DFT results

Er<sub>2</sub>GeI<sub>2</sub> [P-3m1, No. 164]
functional: r2SCAN+rVV10
remark: 4f levels left out
calculated direct gap E<sub>g</sub>^dir: 0.74 eV
bandgap calculated with spin–orbit coupling (SOC): 0.17 eV
calculated smallest same-k valence-to-conduction gap with SOC: 0.72 eV

AlNa<sub>3</sub>P<sub>2</sub> [Ibam, No. 72]
functional: r2SCAN shifted to the HSE06 gap
n<sub>a</sub>(589 nm): 2.74
n (E ∥ b, λ = 589 nm): 2.77
index of refraction along c at a wavelength of 589 nm: 2.87

K3At2Cl [P-3m1]
functional: r2SCAN+rVV10
conduction-band effective mass: 0.32 mₑ

SrNi2Si2 [Fddd]
functional: r²SCAN
DOS(E<sub>F</sub>): 0.58 per eV per atom